Simulation summary

- ordered Zr$_{0.5}$Ti$_{0.5}$N (C2/m): WC density of states within about 0.4 eV of the Fermi level 0.396 states/eV per atom